Simulation summary

When RhPt (space group P4/mmm, #123) (-0.8% biaxial strain in the (110) plane) is calculated with CHGNet 0.3.0 (machine-learned potential), the V/N is 14.9 Å³ per atom.

When Co2NiSi6 (space group I4/mmm) (-2% uniaxial strain along [110]) is calculated with PET-OMAD-S (machine-learned potential), the V/N is 12.5 Å³ per atom.